Calculated properties

| compound | space group | case | method | remark | result |
|---|---|---|---|---|---|
| yttrium monosilicide (YSi) | Cmcm, orthorhombic | silicon vacancy defect | DFT-PBEsol | the same calculation in r2SCAN missed its lab check on diffusion in compounds | E_m along c 0.83 eV; E_a of diffusion along [001], formation energy included, stoichiometric material at 300 °C 3.12 eV |
| H3PO4-mediated Si–N bond hydrolysis in Si(CH3)(OH)2–NHSiH3 (SiCN cluster model) in water | - | 3 additional explicit H₂O, etchant at 1 mol L⁻¹, associative reaction path | B3LYP-D4/C-PCM | this method missed its lab check; ωB97M-V's Si-N barriers are far below those from measured etch rates | Gibbs free energy increase at 25 °C between the two points that define the ωB97M-V barrier 41.8 kJ mol⁻¹ |
| gas-phase reaction Ga(SiMe3)Cl2 → GaCl2 + SiMe3 | - | - | a collision-limit estimate on PBE0-D3(BJ) | not checked against measurements | upper limit of log10 k∞ (k∞ in s⁻¹) at 200 °C -14.3; upper limit of log10 k∞ (k∞ in s⁻¹) at 300 °C -8.6; upper limit of log10 k∞ (k∞ in s⁻¹) at 400 °C -4.6 |
| L10 PdHg | - | relaxed using the r2SCAN functional | DFT-r2SCAN | - | ρ₀λ product along a (constant mean free path approximation) 14.9 ×10⁻¹⁶ Ω m²; ρ₀λ product along c (constant mean free path approximation) 9.46 ×10⁻¹⁶ Ω m²; ρλ (constant λ, from direction-averaged σ) 12.5 ×10⁻¹⁶ Ω m² |
| gas-phase dissociative electron attachment e⁻ + Ga(acac)3 → Ga(acac)2 + acac⁻ | - | acac: acetylacetonato | ωB97M-V//ωB97X-D3(BJ) | not checked against measurements | minimum energy thermochemically required for the reaction at 0 K 1.55 eV |
| orthorhombic (Pca2_1) Hf0.5Zr0.5O2(001) ferroelectric capacitor with W(110) electrodes at zero bias | - | 8 cation planes thick, ordered alloy, bcc W strained to fit the film, abrupt single-domain model, polarization counted from cubic fluorite, with 1/2 O added for each outermost cation at its top interface, at the top electrode | LDA on r2SCAN+rVV10 geometries | the same calculation in r2SCAN+rVV10 missed its lab check; includes any change in the interface's bonding | electron barrier change ΔΦ_n upon polarization switching (away from the electrode minus toward it) 0.25 eV |
| isolated Zn⁰–Pt⁰ atom pair | - | lowest electronic state found, classical scattering, repulsive part of the potential, vs. center-of-mass energy | scalar-relativistic LDA | not checked against measurements | transport cross section at 100 eV 4.47 Å²; transport cross section at 300 eV 2.90 Å²; transport cross section at 1000 eV 1.66 Å²; transport cross section at 3000 eV 0.936 Å² |
| amorphous In-Ga-Zn oxide (In:Ga:Zn = 2:1:2) | - | O atom (bonded to 2 In, 1 Ga and 1 Zn at 1.82 to 2.40 Å), defect-free, quenched sample 1 | LAK on r2SCAN geometries | such values missed their lab check; a learned potential made the glass | ¹⁷O quadrupolar coupling constant C_Q 3.17 MHz |
| low-density non-crystalline InGaZnO4 (mass density 5.24 g/cm³) | - | Ga atom (bonded to 4 O; 3.77 Å from the defect) at an O vacancy holding one H (charge -1; as H on metal; the missing O was bonded to 2 Ga and 1 Zn; nearest metals Ga at 1.4 Å, Ga at 1.4 Å, Zn at 1.9 Å, Ga at 3.8 Å and In at 3.8 Å) | DFT-r2SCAN | such values missed their lab check; a learned potential made the glass; metals trap two of the electrons, and in HSE06 such forms are almost never as stable as charge +1 | nuclear quadrupole coupling constant C_Q of ⁷¹Ga -15.3 MHz; quadrupole asymmetry parameter η 0.40 |
| Al(CH3)3 adsorbed on Al/Sc-terminated Al3Sc(111) | - | - | rev-vdW-DF2 | - | nearest-neighbor distance from adsorbate Al to surface Al 2.90 Å; shortest adsorbate-to-substrate Al–Sc bond distance 3.03 Å; shortest adsorbate-to-substrate C–Sc bond distance 2.56 Å; shortest adsorbate-to-substrate H–Sc bond distance 2.27 Å; longest intra-adsorbate Al-C bond length 2.04 Å |
| 4H-carborundum | - | defect pair of a carbon vacancy defect and hydrogen in an interstitial position, 4H polytype, charge +1, Cs symmetry, local vibrational mode: the only one, mainly a stretch of Si-H | RPBE at r2SCAN's lattice | may depend on the cell's size and k-points; rough, as the stretch pulls hard on its neighbours | harm. freq. 1637 1/cm |
| amorphous indium zinc oxide with an atomic In:Zn ratio of 1:2 | - | O atom (bonded to 1 In and 2 Zn; 3.12 Å from the defect) at interstitial H (charge +1; as a hydroxyl; nearest metals Zn at 2.4 Å, Zn at 2.6 Å, Zn at 2.6 Å, Zn at 2.6 Å and Zn at 2.7 Å) | DFT-r2SCAN | such values missed their lab check; a learned potential made the glass; the structure isn't a minimum in HSE06 | ¹⁷O quadrupolar coupling constant C_Q 4.36 MHz; quadrupole asymmetry parameter η 0.76 |
| IrAl(110)/Pca2_1-Hf0.5Zr0.5O2(001)/IrAl(110) heterostructure under short-circuit boundary conditions | - | 8 cation planes thick, ordered alloy, CsCl-type IrAl strained to fit the film, abrupt single-domain model, polarization counted from cubic fluorite, planes counted from the interface that the polarization points away from | r2SCAN+rVV10 | not checked against measurements | average Bader charge of the cations in cation plane 7 2.67 e; average Bader charge of the cations in cation plane 8 2.44 e |
| ZnF2(110) carrying one additional ZnF2 formula unit | - | reaction Zn* + 2 F* + 2 CH4(g) → Zn(CH3)2(g) + 2 HF(g) at the added Zn atom (originally bonded to 5 F), surface area of 1.65 nm² per cell | HSE06-D3(BJ)//r2SCAN+rVV10 | r2SCAN+rVV10 missed its lab check on which materials etch | overall reaction energy, normalised to the number of atoms removed 3.78 eV |
| amorphous 5:1:3 indium-gallium-zinc oxide | - | interstitial H (charge -1) | DFT-r2SCAN | not checked against measurements; a learned potential made the glass; without the cell's charged background, about 0.2 eV higher per unit of positive charge; with the core hole its sign may differ; some sites include a lasting rearrangement of the glass; most sites probably have a lower form | initial-state O 1s binding energy shift (averaged over O atoms within 4 Å of the defect, relative to the same atoms in the defect-free structure, mean of 16 sites) -0.11 eV; minimum over 16 defect sites of the mean initial-state O 1s core-level binding-energy shift of O atoms within 4 Å of the defect, relative to the same atoms without the defect -0.27 eV; highest of 16 per-site averages of the initial-state O 1s XPS binding energy shift for oxygen within 4 Å of the defect, with respect to the same atoms in its absence 0.05 eV |
| cyclic adsorbate cyclo[CH(CH2CH3)CH2CH2CH2CH2] on a Ru(10-11) slab | - | - | optB88-vdW//rev-vdW-DF2 | the same calculation in rev-vdW-DF2 missed its lab check | surface binding energy of the adsorbate, E_b (negative if bound) -1.03 eV; energy of formation from CH4(g) and H2(g) 3.62 eV |
| Ge(100)-(2×1), with one H on each dimer atom | - | methylsilane adsorbed, 1.28 nm² cell, gas at 10 Pa | transition-state theory on HSE06-D3(BJ)//r2SCAN+rVV10 | not checked against measurements | log10 θ_mol,eq (fractional, non-reactive) at 250 °C -7.9 |
| cobalt disilicide (CoSi2) | Fm-3m, cubic | isolated 3.07 nm thick (111) slab, conduction along [10-1] at 300 K, slab of 30 atomic layers cleaved to leave Si 0.77 Å above the underlying Co plane on each face, ordered array of 8.2 O adatoms per nm² on the upper face | PBEsol on rescaled r2SCAN geometries | not checked against measurements | width-normalized ballistic conductance 29.5 G₀/nm; ballistic conductance per unit area 0.746 ×10¹⁵ S/m²; ballistic G/A as a fraction of the bulk value 0.928; ratio of electrical conductivity to that of the bulk for a common constant relaxation time 0.723; ballistic conductance relative to the clean film along the same crystal direction 0.986 |
| Th3P4-type La3Se4 | - | relaxed using the r2SCAN functional | HSE06 + Boltzmann transport with a constant mean free path | the same calculation in r2SCAN missed its lab check; without dispersion, so weakly bound layers or chains may lie too far apart | Hall carrier concentration n_H at 295 K (from the magnitude of the mean R_H) 0.589 ×10²² cm⁻³; Hall mobility at 295 K divided by the mean free path in nm 4.15 cm2/V·s |
| (Li, P)-codoped w-AlN with Li on 16.7% and P on 16.7% of cation sites | - | zero pressure, one Al32Li8P8N48 SQS | DFT-r2SCAN | - | longitudinal sound velocity v_33^D 9.58 km s⁻¹ |
| reaction of Br2 with Si(OH)(SiH3)3 in water to give SiBr(OH)(SiH3)2 and SiH3Br | - | undissociated species, c = 1 mol/L, pure H2O as implicit solvent only | ωB97M-V/C-PCM//B3LYP-D4 | checked against only a few measurements | free-energy change ΔG from reactants to products at 25 °C -292.7 kJ mol⁻¹ |
| wurtzite GaN | P63mc | vacancy of N, net spin 0 μB at charge +1 and 1 μB at charge 0 | DD-r2SCAN | from an extrapolated curve; such barriers missed their lab check, and real ones can be far lower | electron capture barrier E_b (classical, CCD, initial charge state q = +1) 0.04 eV; Marcus electron-capture barrier, q = +1 0.05 eV; Marcus barrier for hole capture in charge state 0 2.06 eV |
| removal of one chlorine atom from an isolated GaCl2(PH3) molecule to leave GaCl(PH3) | - | - | ωB97M-V//ωB97X-D3(BJ) | not checked against measurements | ΔE_diss(0 K) 2.26 eV |
| gaseous BF | - | name: boron monofluoride | binary-encounter-Bethe (BEB) theory on Hartree-Fock orbitals with an ωB97M-V threshold | not checked against measurements | k_iz (Maxwellian, T_e = 2 eV) 5.8e-17 m³/s; k_iz (Maxwellian, T_e = 3 eV) 5e-16 m³/s; k_iz (Maxwellian, T_e = 5 eV) 3.3e-15 m³/s; k_iz (Maxwellian, T_e = 10 eV) 1.7e-14 m³/s |
| the aqueous cleavage of the B-F bond of [B(OH)2F-F]⁻ by OH⁻ | - | 3 further explicit waters, etchant at 1 mol/L, dissociative path | ωB97M-V/SMD//B3LYP-D4 | this method missed its lab check; continuum solvation is poor at so high a charge | E_el(reactant complex) − E_el(separated reactants) -33.4 kJ mol⁻¹; electronic energy of the first transition state relative to the separated reactants (B-F breaks) 1.1 kJ/mol; electronic energy of the intermediate relative to the separated reactants (with the bond broken and nothing in its place) -38.0 kJ/mol; electronic energy of the second transition state relative to the separated reactants (B-O forms and H transfer) 4.2 kJ/mol; electronic energy change from the isolated reactants to the product complex -73.5 kJ mol⁻¹ |
| amorphous indium zinc oxide with an atomic In:Zn ratio of 1:5 | - | O atom (neighbours Zn at 1.98 Å (which has 3 O), Zn at 2.01 Å (4 O), In at 2.11 Å (4 O), Zn at 2.14 Å (5 O); 2.71 Å from the defect) at an O vacancy (charge +1; the missing O was bonded to 1 In and 4 Zn; nearest metals Zn at 2.0 Å, Zn at 2.0 Å, Zn at 2.0 Å, In at 2.5 Å and Zn at 2.7 Å) | LAK on r2SCAN geometries | a learned potential made the glass; it may ionize in a larger cell; this form is never the stable one in HSE06 | l = 0 component of the spin population in the atom's PAW augmentation sphere 0.002 electrons; p contribution to the atom's net spin in its projector augmented-wave (PAW) sphere 0.037 electrons |
| bare W(110) surface | - | reaction HfCp(NMe2)3 → C11H22HfN3* + H* (by C-H scission; HfCp(NMe2)3 = (cyclopentadienyl)tris(dimethylamido)hafnium) at a full inhibitor layer of butylphosphonic acid (bound by BuPO3H2 → PC4H10O3* + ½ H2; 5.4 per nm²), less one molecule per cell,, 1.48 nm² surface unit cell, gas-phase pressure of 10 Pa | transition-state theory on r2SCAN+rVV10 | not checked against measurements; from a constrained structure, not a true saddle; the reference layer relaxed to a lower form; with estimated vibrations | lg(A/s⁻¹) for the forward reaction of the adsorbed reactant, T = 250 °C 8.2; log10 of the rate constant from the adsorbed state in s⁻¹ at 250 °C -45.7 |
| gaseous VCl2(NMe2) | - | name: dichloro(dimethylamido)vanadium | ωB97M-V//ωB97X-D3(BJ) | not checked against measurements; spin-contaminated | adiabatic ionization potential 8.09 eV |
| Ru2Al3 intermetallic | I4/mmm, tetragonal | tungsten-for-ruthenium substitution | DFT-r2SCAN | not checked against measurements | formation energy above that of the most favorable W site, at the Ru-rich extreme where the formation energy of a native defect falls to zero 3.77 eV; formation energy above that of the most favorable W site, at the Al-rich extreme where the formation energy of a native defect falls to zero 0.21 eV; formation energy relative to the most stable W site, at the midpoint of the chemical potential range 1.99 eV |
| gas-phase ligand-exchange reaction NbCl5 + AlH(CH3)2 → NbHCl4 + Al(CH3)2Cl | - | - | ωB97X-D3(BJ) | - | Δ_rS(298 K, 1 bar) 14.1 J/(mol K); zero-point energy correction to the reaction enthalpy 5.0 kJ mol⁻¹ |
| atomic Cl adsorbed on Si-terminated tetragonal MoSi2(112) precovered with 3.2 Cl per nm² | - | in-plane cell area 1.24 nm² | optB88-vdW//rev-vdW-DF2 | the same calculation in rev-vdW-DF2 missed its lab check on clean surfaces | surface binding energy of the adsorbate, E_b (negative if bound) -3.52 eV; ΔE_ads relative to the clean surface (positive = weaker adsorption) 0.25 eV |
| heavily B-doped 4H-SiC (P6_3mc) with 2.78% substitution on the Si sublattice (1.3×10²¹ cm⁻³) | - | uncharged dopants in a regular array, each on a hexagonal site next to 4 carbon atoms, r2SCAN lattice as before doping, 3m symmetry at the dopant, SOC ignored | DFT-r2SCAN | the same calculation in HSE06 missed its lab check; another form is close in energy, and other methods may prefer it | calculated doping-induced band gap change between the host-like band edges -0.047 eV |